Calculated properties

With PBEsol, we obtain for a (1 1 0) slab of Cu2GaZr (space group Fm-3m) (6.5 Å thick film) an E_vac − EF of 4.4 eV.
With HSE06, we obtain for a (0 0 1) slab of CuHf2Si4 (space group Cmcm) (9.1 Å thick film) an E_vac − EF of 4.5 eV.
Calculations on a (1 0 0) slab of CoPPd (space group P4/nmm) (8.9 Å thick film) with r2SCAN+rVV10 yield an E_vac − EF of 4.9 eV.
With MS-B86bl, we obtain for the (100) surface of Ir5Pt (space group Cmmm) (7.7 Å film) an E_vac − EF of 5.6 eV.
Calculations on a (1 1 0) slab of HfRhRuZr (space group F-43m) (9.1 Å thick film) with optB88-vdW yield an E_vac − EF of 4.5 eV.
With PBEsol, we obtain for the (110) surface of WMoPt4 (space group P4/mmm) (7.8 Å film) an E_vac − EF of 5.1 eV.
Calculations on a (1 0 0) slab of Pd7V (space group I4/mmm) (9.7 Å thick film) with r2SCAN (remark: doubtful) yield an E_vac − EF of 4.8 eV.
With PBEsol, we obtain for a (11-20) slab of ordered Hf0.25Zr0.25Ti0.5N (space group R-3m) (4.7 Å thick film) an E_vac − EF of 3.2 eV.
Calculations on a (11-20) slab of AgRu (space group R-3m) (6.8 Å thick film) with r2SCAN yield an E_vac − EF of 4.4 eV.
Calculations on the (100) surface of AuAg4In (space group Cmmm) (4.1 Å film) with r2SCAN (remark: doubtful: the k-mesh, or the interpolation on it, may be too coarse) yield an E_vac − EF of 4.2 eV.
With PBEsol, we obtain for a (1 1 0) slab of Mo4Nb (space group I4/m) (15.0 Å thick film) an E_vac − EF of 4.0 eV.
Calculations on a (0 0 1) slab of In6NiRh5 (space group P2/m) (20.5 Å thick film) with HSEsol yield an E_vac − EF of 4.7 eV.
Calculations on a freestanding sheet of HfSeTe (space group P-3m1) (layer count 5) with vdW-DF2 (remark: doubtful) yield an E_vac − EF of 5.0 eV.
Calculations on a (100)-oriented slab of Nb3Ru5Ti2 (~13 Å thick ({211} of the parent cubic lattice)) with PBEsol yield an E_vac − EF of 4.1 eV.
With HSE06, we obtain for a (11-20)-oriented slab of palladium diselenide (PdSe2) (≈8 Å thick, Pd → Pt substitution at the outermost Pd sites) an E_vac − EF of 5.1 eV.
With HSE12s, we obtain for the (110) surface of Y5Cu4Ga (space group P4/mmm) (9.7 Å film) an E_vac − EF of 3.3 eV.
With SOGGA, we obtain for a (0 1 0) slab of Au2Ca2GaMg3 (space group Cm) (4.4 Å thick film) an E_vac − EF of 3.2 eV.
Calculations on a (11-20) slab of AuCu2Sn3 (space group R-3) (3.6 Å thick film) with optB88-vdW yield an E_vac − EF of 4.4 eV.
With PBEsol, we obtain for the Se_Cl defect in a sheet of AsCaClZn (1 in every 8 substituted) (remark: doubtful) an E_vac − EF of 5.0 eV.
Calculations on a (0 0 1) slab of ordered Ba0.5Ca0.5 (space group P4/nmm) (9.0 Å thick film) with r2SCAN yield an E_vac − EF of 2.2 eV.
With optB86b-vdW+SOC, we obtain for a (0001) slab of hexagonal Pt3U (9.9 Å thick film) (remark: doubtful) an E_vac − EF of 4.5 eV.
With PBEsol, we obtain for a (10-10) slab of CuK4RbSb2 (space group R-3m) (8.5 Å thick film) an E_vac − EF of 2.4 eV.
With HSEsol, we obtain for a (110) film of Mg2Sc3Ni2 (about 11 Å thick (on the ordered crystal's own axes), with Li for the outermost Mg) (remark: doubtful) an E_vac − EF of 3.4 eV.
With HSE06, we obtain for a (0 0 1) slab of N3Ti2Zr2 (space group C2/m) (10.2 Å thick film) an E_vac − EF of 3.5 eV.